Simulation summary

## Ge-doped tetragonal ZrO₂ (P42/nmc) with 6.25% of the cation sites substituted, epitaxial constraint: polar phase (001), biaxial strain -3%, orientation of lowest energy for this phase, 1 SQS, Zr₃₀Ge₂O₆₄
r2SCAN+rVV10 results
remark: this method missed its lab check
ΔE vs. polar Pca21 film: -48.8 meV per formula unit

## polar o-HfO₂ with 3.12% of the cations replaced by Sr and 1.56% of the O sites left vacant as compensation, epitaxial constraint: polar phase (111), biaxial strain -1%, orientation of lowest energy for this phase, 1 SQS, Hf₃₁SrO₆₃
HSE06 on r2SCAN+rVV10 geometries results
remark: not checked against measurements
ΔE vs. polar Pca21 film: 0.0 meV per formula unit

## Ca-doped, O-deficient tetragonal ZrO₂ (P42/nmc) with Ca on 3.12% of cation sites and compensating vacancies on 1.56% of O sites, epitaxial constraint: polar phase (111), biaxial strain 0%, orientation of lowest energy for this phase, 1 SQS, Zr₃₁CaO₆₃
r²SCAN results
remark: the same calculation in r2SCAN+rVV10 missed its lab check
ΔE vs. polar Pca21 film: 19.4 meV per formula unit

## La-doped antipolar orthorhombic Pbca Hf₀.₅Zr₀.₅O₂ with 6.25% La on the cation sites and 1.56% charge-compensating O vacancies on the O sites, epitaxial constraint: polar phase (001), biaxial strain -1%, orientation of lowest energy for this phase, 1 SQS, Hf₁₅Zr₁₅La₂O₆₃
r²SCAN results
remark: not checked against measurements
ΔE vs. polar Pca21 film: -11.7 meV per formula unit

## monoclinic Hf₀.₅Zr₀.₅O₂, space group P21/c, with Ge substituted on 6.25% of the cation sublattice, epitaxial constraint: polar phase (001), biaxial strain +1%, orientation of lowest energy for this phase, 1 SQS, Hf₁₅Zr₁₅Ge₂O₆₄
r2SCAN+rVV10 results
remark: not checked against measurements
ΔE vs. polar Pca21 film: -35.9 meV per formula unit

## Sr-doped antipolar orthorhombic Pbca ZrO₂ with 3.12% Sr on the cation sites and 1.56% charge-compensating O vacancies on the O sites, epitaxial constraint: polar phase (111), biaxial strain 0%, orientation of lowest energy for this phase, 1 SQS, Zr₃₁SrO₆₃
GGA-PBEsol results
remark: not checked against measurements
ΔE vs. polar Pca21 film: -9.8 meV per formula unit

## o-HfO₂ (Pca2₁, polar), epitaxial constraint: polar phase (111), biaxial strain +3%, orientation chosen by lowest energy for this phase
DFT-LDA results
remark: not checked against measurements
ΔE vs. polar Pca21 film: 0.0 meV per formula unit

## polar o-HfO₂ with 6.25% of the cations replaced by Al and 1.56% of the O sites left vacant as compensation, epitaxial constraint: polar phase (111), biaxial strain -2%, orientation of lowest energy for this phase, 1 SQS, Hf₃₀Al₂O₆₃
DFT-LDA results
remark: not checked against measurements; the polar phase is strongly distorted; the best-oriented polar phase is strongly distorted
ΔE vs. polar Pca21 film: 0.0 meV per formula unit

## Sc-doped antipolar orthorhombic Pbca Hf₀.₅Zr₀.₅O₂ with 6.25% Sc on the cation sites and 1.56% charge-compensating O vacancies on the O sites, epitaxial constraint: polar phase (111), biaxial strain +3%, orientation of lowest energy for this phase, 1 SQS, Hf₁₅Zr₁₅Sc₂O₆₃
HSE06 on r2SCAN+rVV10 geometries results
remark: not checked against measurements
ΔE vs. polar Pca21 film: 7.7 meV per formula unit

## Mg-doped antipolar orthorhombic Pbca ZrO₂ with 3.12% Mg on the cation sites and 1.56% charge-compensating O vacancies on the O sites, epitaxial constraint: polar phase (111), biaxial strain -2%, orientation of lowest energy for this phase, 1 SQS, Zr₃₁MgO₆₃
HSE06 on r2SCAN+rVV10 geometries results
remark: not checked against measurements
ΔE vs. polar Pca21 film: -11.6 meV per formula unit

## tetragonal (P42/nmc) Hf0.5Zr0.5O2 with Ti on 6.25% of the cation sites, clamped to the polar phase's (001) plane at -1% biaxial strain, in its own lowest orientation, one quasi-random Hf15Zr15Ti2O64 cell
r²SCAN results
remark: the same calculation in r2SCAN+rVV10 missed its lab check; the tetragonal cell has distorted in this method
ΔE vs. polar Pca21 film: 40.4 meV per formula unit